We ran PBE0-D3(BJ) on the gas-phase reaction GaMeF2 → GaMeF + F and found that its r(Ga-F), leaving ligand, reactant geometry is 1.740 Å, its total Wiberg-Mayer bond order to the dissociating ligand is 0.70, its relaxed bond force constant k$_{relaxed}$ for the bond that dissociates is 413 N/m, its net Bader charge on the leaving group in the reactant is -0.73 e and its electronic dissociation energy to frozen fragments is 535 kJ/mol.